First-principles data

Within vdW-DF2, chalcopyrite SnZnAs2 (ε = -2.4% along [001], all other strain components zero) (remark: doubtful: differences from other cells or methods may come from unequal k-meshes, smearings or other settings; without LO-TO splitting) is found to have a top optical phonon of 206 cm⁻¹.

monoclinic Au5Pt [No. 12] (P = 4 GPa) was studied in PET-MAD-S 1.6 (machine-learned potential) (remark: without LO-TO splitting), where its top optical phonon equals 159 cm⁻¹.

Within r²SCAN, BeHgS2 [Cm] (+0.75% biaxial strain in the (001) plane) (remark: without LO-TO splitting) is found to have a top optical phonon of 544 cm⁻¹.

Within PET-MAD-S 1.6 (machine-learned potential), orthorhombic CrV2Nb3 [No. 65] ((001) plane strained biaxially by +1.2%) (remark: without LO-TO splitting) is found to have a top optical phonon of 241 cm⁻¹.

hexagonal InScS2 [No. 194] ((0001) plane strained biaxially by -3%) was studied in HSE (remark: without LO-TO splitting), where its top optical phonon equals 402 cm⁻¹.

Within GGA-PBEsol, tetragonal ZnMgO2 [No. 115] (remark: without LO-TO splitting) is found to have a top optical phonon of 537 cm⁻¹.

tetragonal GaIr2Mg [No. 123] was studied in GGA-PBEsol (remark: without LO-TO splitting), where its top optical phonon equals 356 cm⁻¹.

monoclinic ZnAg2SiS3Se [No. 8] (lattice fixed to that of Ag2CdSiS3Se) was studied in r²SCAN (remark: without LO-TO splitting), where its top optical phonon equals 454 cm⁻¹.

Within PET-MAD-S 1.6 (machine-learned potential), orthorhombic Ta2LiKO6 [No. 25] (remark: without LO-TO splitting) is found to have a top optical phonon of 832 cm⁻¹.

Within GGA-PBEsol, InGaAl2Sb2As2 [Cm] (+3.6% uniaxial strain along [010], other dimensions held) (remark: without LO-TO splitting) is found to have a top optical phonon of 323 cm⁻¹.

Within r²SCAN, B19 PtMo (shear strain of +1.2% between the [010] and [001] directions) (remark: without LO-TO splitting) is found to have a top optical phonon of 223 cm⁻¹.

tetragonal Cu2AgSbTe4 [No. 121] (P = 6 GPa) was studied in PET-OMat-S (machine-learned potential) (remark: without LO-TO splitting), where its top optical phonon equals 212 cm⁻¹.

In2Ga2AlAs5 [I-4m2] was studied in GGA-PBEsol (remark: without LO-TO splitting), where its top optical phonon equals 359 cm⁻¹.

orthorhombic Ta2O5 [No. 65] (P = 3 GPa) was studied in r²SCAN (remark: without LO-TO splitting), where its top optical phonon equals 880 cm⁻¹.

Within PET-MAD-S 1.6 (machine-learned potential), In4P3Sb [Amm2] (remark: without LO-TO splitting) is found to have a top optical phonon of 307 cm⁻¹.

trigonal HgAcO6I [No. 149] ((0001) plane strained biaxially by -3%) was studied in r2SCAN+D3(BJ) (remark: without LO-TO splitting), where its top optical phonon equals 731 cm⁻¹.

cubic BiMgAg [No. 216] (P = 3 GPa) was studied in PET-OMAD-S (machine-learned potential) (remark: without LO-TO splitting), where its top optical phonon equals 178 cm⁻¹.

dolomite-type BaB2SnO6 (-1.5% equibiaxial strain in (0001), other strain components zero) was studied in r²SCAN (remark: without LO-TO splitting), where its top optical phonon equals 1270 cm⁻¹.

Within PET-MAD-S 1.6 (machine-learned potential), rhombohedral Zn4BeS4Te [No. 160] (uniaxial [11-20] strain of -3.6%) (remark: without LO-TO splitting) is found to have a top optical phonon of 618 cm⁻¹.

Within MACE-MPA-0 (machine-learned potential), tetragonal Sc2BaO2 [No. 139] (remark: without LO-TO splitting) is found to have a top optical phonon of 491 cm⁻¹.

Within GGA-PBEsol, Cu2Co [P-3m1] (remark: without LO-TO splitting) is found to have a top optical phonon of 276 cm⁻¹.

Within r²SCAN, cubic SnPdZr [No. 216] (+2% equibiaxial strain in (111), other strain components zero) (remark: without LO-TO splitting) is found to have a top optical phonon of 185 cm⁻¹.

Within vdW-DF2, trigonal Mo2HfO8 [No. 164] ((0001) plane strained biaxially by -1.2%) (remark: without LO-TO splitting) is found to have a top optical phonon of 969 cm⁻¹.

tetragonal AlInNi2Pt2Ti2 [No. 115] was studied in r²SCAN (remark: without LO-TO splitting), where its top optical phonon equals 327 cm⁻¹.